Computed values

At the OFR2 level, Ba2Mg3Ge (R-3m) shows a volume of 28.9 Å³/atom.